formula, space group, case, functional, remark, result
reaction Al(C2H5)2(acac)* → Al(C2H5)(acac)* + C2H5* on Al/Cu-terminated η2-CuAl(001) (axes b < c < a), -, acac: acetylacetonate, optB88-vdW//rev-vdW-DF2, the same calculation in rev-vdW-DF2 missed its lab check; the saddle has no imaginary mode on a rigid slab, "forward barrier Ea,fwd, referenced to the adsorbed reactant 0.60 eV; ETS − E(gas-phase reactant) -1.91 eV"
zinc-blende SiGe, F-43m, "vacancy of Ge next to interstitial O, an ordered alloy, net spin 0 μB at charge 0 and 1 μB at charge -1, in a metastable form at charge -1", DD-r2SCAN, "from an extrapolated curve; such barriers missed their lab check, and real ones can be far lower", "classical electron-capture energy barrier from the crossing of the configuration-coordinate curves, initial charge 0 0.25 eV; ΔEb for hole capture, q = -1 (classical, from potential energy curves along the configuration coordinate) 0.94 eV"
surface reaction SiHSi_ads → SiH_ads + Si_ads on single-crystal Rh(100), -, -, RPBE//rev-vdW-DF2, not checked against measurements; an adsorbate has partly split, ΔE of reaction with adsorbates at infinite separation -0.13 eV
2H-phase MoTe₂ (P63/mmc) with 6.25% substitution of Se for Te (dopant density 1.6×10²¹ cm⁻³), -, "layered bulk, periodic dopants (q = 0), undoped r2SCAN+rVV10 cell, w/o SOC", HSE06 on r2SCAN+rVV10 geometries, not checked against measurements, "height of the K conduction valley above the conduction band minimum, undoped host 0.175 eV; Δ energy of the K conduction valley above the CBM, doped vs. undoped -0.055 eV; depth of the valence valley at K below the valence band edge in the undoped host 0.054 eV; Δ depth of the K valence valley below the valence band edge, doped vs. undoped 0.039 eV"
"the aqueous oxidation of the Ge-Si bond of Ge(OH)-Si at a corner of a ten-atom cage cut from silicon and capped with H, as on a (111) face, with Si elsewhere (a cluster model of SiGe) by HO2⁻", -, "3 further explicit waters, etchant at 1 mol/L, multistep oxidation", ωB97M-V/SMD//B3LYP-D4, this method missed its lab check; the change with temperature is unreliable; ωB97M-V's barriers for Ge and SiGe are far above those from measured etch rates, "ΔG‡(80 °C, largest rise from reactants or any earlier minimum) 40.3 kJ mol⁻¹; log10 of the Eyring rate constant per bond (s⁻¹) at 80 °C and 1 M etchant 6.9"
Ir atom inserted into amorphous GeO₂, -, "charge state +1, averaged over cells", r2SCAN, not checked against measurements; a learned potential made the glass; a lower path may be missing; a saddle is unconfirmed, activation barrier for moving 10 Å from the ground-state site 2.56 eV
"Ca-doped, O-deficient Pca2_1 HfO₂ with Ca on 3.12% of cation sites and O vacancies on 1.56% (charge-compensating) plus 1.56% (uncompensated) of the O sites", -, "σ = 0, Hf₃₁CaO₆₂ SQS (one configuration), monodomain, direction 1 = longest axis, direction 3 = +P defined from the fluorite structure", LDA, not checked against measurements, "piezoelectric charge constant d33 -2.9 pm/V; piezoelectric charge constant d31 -0.6 pm/V; piezoelectric charge constant d32 -2.0 pm/V; piezoelectric charge constant d15 -1.0 pm/V; piezoelectric charge constant d24 8.0 pm/V; d33,f of a substrate-clamped film along the c axis -3.82 pm/V"
hydroxylated α-quartz SiO₂(0001) with 9.7 geminal silanols per nm², -, "etch step (*O)2SiF(OH) + HF(g) + NH3(g) → (*O)SiF2(OH) + *OH + NH3(g) (HF breaking the Si-O back bond, with NH3 as the proton's relay), 1.44 nm² surface cell", r2SCAN+rVV10, not checked against measurements; a proton is already shared or passed in the adsorbed state, "pre-reaction coadsorption energy of both molecules, negative when bound -1.46 eV"
abstraction reaction Ti(CH₃)Cl₃ + Cl → Ti(CH₂)Cl₃ + HCl in the gas phase, -, -, ωB97X-D3(BJ), -, "ΔS‡ (298 K, 1 bar, doublet path, vs. separated reactants) -109.2 J/(mol K); ZPE correction to the doublet barrier height measured from the isolated reactants -17.9 kJ mol⁻¹"
interstitial O near the interfaces of SiO₂ on 4H-SiC(0001) and (000-1), -, "7.2 Å inside 4H-SiC at interface 1 with SiO₂ (Si face, (0001)), bonds to 1 C plus 2 Si in the +2 charge state and to 4 Si in the -2 charge state", r2SCAN, one site in one model; shallow levels aren't counted, "thermodynamically stable charge state with EF at the 4H-SiC valence band maximum 0.00 e; q(EF = EC), 4H-SiC -2 e"
wurtzite GaN, P6₃mc, "S–vacancy complex (SN–VGa), charge 0, spin 1, about C1 symmetry, nucleus: S with 3 Ga at 2.25 to 2.29 Å, part of the defect, 3.07 Å from the atom with the most spin", HSE06, -, CQ(³³S) 4.13 MHz; asymmetry parameter η 0.08; local spin population from Voronoi analysis 0.055 electrons; l = 0 projected spin population in the atom's PAW sphere 0.008 electrons; integrated p spin density inside the atomic PAW sphere 0.035 electrons; Nd↑ − Nd↓ in the atom's PAW sphere 0.001 electrons
the reaction N2H4* → NH2NH* + H* on Ru(10-15) precovered with 1.2 dmbd per nm², -, "1.69 nm² cell, dmbd: 2,3-dimethylbutadiene", rev-vdW-DF2, -, "r(N···H) of the scissile bond in the transition structure 1.52 Å; ν‡ (magnitude of the imaginary frequency, fixed slab) 1221 cm-1; net Bader charge of the adsorbate at the transition state -0.21 e; E_ZPE(TS) − E_ZPE(IS) -0.24 eV"
wurtzite ZnO(0001) film sandwiched between two W(110) electrodes under short-circuit boundary conditions, -, "8 cation planes, bcc W adopting the film's in-plane lattice, monodomain film", PBEsol with a finer k-mesh on r2SCAN+rVV10 geometries, "the same calculation in HSE06 missed its lab check; an interface reacted; sensitive to the k-mesh; a band edge is near the Fermi level in r2SCAN+rVV10, so carriers may spill into the film", electron barrier height for polarization directed away from the interface -1.01 eV; Φn (P pointing toward the interface) -0.76 eV; p-type Schottky barrier with polarisation pointing away from the interface 1.72 eV; hole injection barrier at the electrode to which the polarization points 1.46 eV
alpha-quartz GeO₂, -, "F–Y complex (FO–YGe), charge -1, spin 1/2, about C1 symmetry, nucleus: F with 1 Y at 2.16 Å and 1 Ge at 2.17 Å, part of the defect, 2.17 Å from the atom with the most spin", r2SCAN on HSE06 geometries, this charge is never the stable one, local spin population from Voronoi analysis 0.128 electrons
aqueous cleavage of the Si-N bond of Si(OSi(OH)3)(OH)2-NHSiH3 (a cluster model of nitride with silica on it) by OH⁻ with N(CH3)4⁺, -, "3 additional explicit water molecules, 1 M preassociated etchant, associative pathway", PBE0-D3(BJ)/SMD//B3LYP-D4, "this method missed its lab check; in ωB97M-V/SMD it lies below a neighboring minimum, so is no barrier from that side", "ΔG(TS3, Si–N cleavage) vs. separated reactants at 25 °C -1.6 kJ mol⁻¹"
transition state of the gas-phase ligand exchange Co(acac)2 + Si2H6 → CoH(acac) + CH3C(O)CHC(CH3)OSiH2SiH3, -, quartet path; acac: acetylacetonate, ωB97X-D3(BJ), -, r(Co–O) for the bond being broken 2.01 Å; Co-O Mayer bond order (breaking bond) 0.58; r(Si–H) for the bond being broken 1.68 Å; Si-H Mayer bond order (breaking bond) 0.51; length of the developing cobalt–hydrogen bond 1.72 Å; MBO of the forming Co–H bond 0.43